Hf2Zr3Ir3H (P63/mcm) / a learned potential, quasi-harmonic to first order, on a structure that the potential relaxed and DFT didn't / thermal expansion along c at 300 K by a learned potential 16.7 10⁻⁶/K